α-cristobalite SiO2(101) with 4.9 single silanols per nm², etch step (*O)3SiH + HCl(g) → (*O)2SiHCl + *OH (HCl breaking the Si-O back bond), 1.63 nm² cell by r2SCAN+rVV10 → change in the cell's outward dipole (with the products adsorbed, from the surface before the step) 0.02 e Å
H-saturated Si(100)-2×1 (two H per dimer, one on each Si), reaction Si-H* + TaCl5 → Si-TaCl4* + HCl (ligand exchange on a hydrogen-ended surface), in-plane supercell area of 1.18 nm² by r2SCAN+rVV10 → change in the cell's outward dipole (at the transition state, from the surface before the step) -0.12 e Å, Hirshfeld charge of the reacting Si atom (at the transition state) -0.08 e, Hirshfeld charge of the reacting H atom (at the transition state) 0.02 e, Hirshfeld charge of the reacting Ta atom (at the transition state) 0.73 e, Hirshfeld charge of the reacting Cl atom (at the transition state) -0.03 e, change in the cell's outward dipole (after the step, with any gaseous product gone, from the surface before the step) -0.02 e Å